DFT results

crystal  space group  case  theory  remark  result
Ta2N  #162  Zn in solid solution, rich limits set by the pure elements or spontaneous vacancies, ignoring other compounds  optB86b-vdW on r2SCAN geometries  not checked against measurements  equilibrium activation energy for diffusion by the interstitial mechanism, relative to its most stable site (Ta-rich limit) 4.41 eV; equilibrium activation energy for diffusion by the interstitial mechanism, relative to its most stable site (N-rich limit) 5.96 eV
ZrSi2  #63  Cd in solid solution, rich limits set by the pure elements or spontaneous vacancies, ignoring other compounds  r²SCAN  not checked against measurements  equilibrium activation energy for diffusion by the interstitial mechanism, relative to its most stable site (Zr-rich limit) 4.94 eV; equilibrium activation energy for diffusion by the interstitial mechanism, relative to its most stable site (Si-rich limit) 4.15 eV
Nb4N3  I4/mmm  dissolved Os, rich limits set by the pure elements or spontaneous vacancies, ignoring other compounds  r²SCAN  not checked against measurements  equilibrium activation energy for diffusion by the interstitial mechanism, relative to its most stable site (Nb-rich limit) 6.30 eV; equilibrium activation energy for diffusion by the interstitial mechanism, relative to its most stable site (N-rich limit) 7.93 eV
MoC  #187  Be in solid solution, rich limits set by the pure elements or spontaneous vacancies, ignoring other compounds  PBEsol on r2SCAN geometries  not checked against measurements  equilibrium activation energy for diffusion by the interstitial mechanism, relative to its most stable site (Mo-rich limit) 4.35 eV; equilibrium activation energy for diffusion by the interstitial mechanism, relative to its most stable site (C-rich limit) 4.35 eV
IrO2  #136  Sn in solid solution, rich limits set by the pure elements or spontaneous vacancies, ignoring other compounds  RPBE on r2SCAN geometries  not checked against measurements  equilibrium activation energy for diffusion by the interstitial mechanism, relative to its most stable site (Ir-rich limit) 7.14 eV; equilibrium activation energy for diffusion by the interstitial mechanism, relative to its most stable site (O-rich limit) 8.96 eV
TiSi2  #63  Mn in solid solution, rich limits set by the pure elements or spontaneous vacancies, ignoring other compounds  PBEsol on r2SCAN geometries  not checked against measurements  equilibrium activation energy for diffusion by the interstitial mechanism, relative to its most stable site (Ti-rich limit) 4.76 eV; equilibrium activation energy for diffusion by the interstitial mechanism, relative to its most stable site (Si-rich limit) 4.55 eV
Hf  P63/mmc  dissolved Ir  optB86b-vdW on r2SCAN geometries  the same calculation in r2SCAN missed its lab check; this route is in doubt  equilibrium activation enthalpy of interstitial diffusion, with its most stable site as the zero of energy 2.04 eV
TiC  #225  Sb in solid solution, rich limits set by the pure elements or spontaneous vacancies, ignoring other compounds  optB86b-vdW on r2SCAN geometries  not checked against measurements  equilibrium activation energy for diffusion by the interstitial mechanism, relative to its most stable site (Ti-rich limit) 8.71 eV; equilibrium activation energy for diffusion by the interstitial mechanism, relative to its most stable site (C-rich limit) 9.09 eV
NiSi2  #225  Sn in solid solution, rich limits set by the pure elements or spontaneous vacancies, ignoring other compounds  PBEsol on r2SCAN geometries  not checked against measurements  equilibrium activation energy for diffusion by the interstitial mechanism, relative to its most stable site (Ni-rich limit) 6.31 eV; equilibrium activation energy for diffusion by the interstitial mechanism, relative to its most stable site (Si-rich limit) 5.63 eV
Ta2C  #164  Cd in solid solution, rich limits set by the pure elements or spontaneous vacancies, ignoring other compounds  optB86b-vdW on r2SCAN geometries  not checked against measurements  equilibrium activation energy for diffusion by the interstitial mechanism, relative to its most stable site (Ta-rich limit) 7.87 eV; equilibrium activation energy for diffusion by the interstitial mechanism, relative to its most stable site (C-rich limit) 8.87 eV
NbN  #187  Ta in solid solution, rich limits set by the pure elements or spontaneous vacancies, ignoring other compounds  RPBE on r2SCAN geometries  not checked against measurements; the whole cell distorts, so it may depend on the cell's size; this route is in doubt  equilibrium activation energy for diffusion by the interstitial mechanism, relative to its most stable site (Nb-rich limit) 13.51 eV; equilibrium activation energy for diffusion by the interstitial mechanism, relative to its most stable site (N-rich limit) 15.42 eV
WN  Pm-3m  dissolved Nb, rich limits set by the pure elements or spontaneous vacancies, ignoring other compounds  RPBE on r2SCAN geometries  not checked against measurements; this route is in doubt  equilibrium activation energy for diffusion by the interstitial mechanism, relative to its most stable site (W-rich limit) 6.83 eV; equilibrium activation energy for diffusion by the interstitial mechanism, relative to its most stable site (N-rich limit) 7.30 eV
ZrC  #225  Ge in solid solution, rich limits set by the pure elements or spontaneous vacancies, ignoring other compounds  optB86b-vdW on r2SCAN geometries  not checked against measurements  equilibrium activation energy for diffusion by the interstitial mechanism, relative to its most stable site (Zr-rich limit) 7.15 eV; equilibrium activation energy for diffusion by the interstitial mechanism, relative to its most stable site (C-rich limit) 5.97 eV
WC  #187  V in solid solution, rich limits set by the pure elements or spontaneous vacancies, ignoring other compounds  optB86b-vdW on r2SCAN geometries  not checked against measurements  equilibrium activation energy for diffusion by the interstitial mechanism, relative to its most stable site (W-rich limit) 10.32 eV; equilibrium activation energy for diffusion by the interstitial mechanism, relative to its most stable site (C-rich limit) 10.81 eV
Zr  #194  Zn in solid solution  RPBE on r2SCAN geometries  the same calculation in r2SCAN missed its lab check; this route is in doubt  equilibrium activation enthalpy of interstitial diffusion, with its most stable site as the zero of energy 2.20 eV
Ni3Si  #221  Pd in solid solution, rich limits set by the pure elements or spontaneous vacancies, ignoring other compounds  PBEsol on r2SCAN geometries  not checked against measurements  equilibrium activation energy for diffusion by the interstitial mechanism, relative to its most stable site (Ni-rich limit) 4.85 eV; equilibrium activation energy for diffusion by the interstitial mechanism, relative to its most stable site (Si-rich limit) 5.56 eV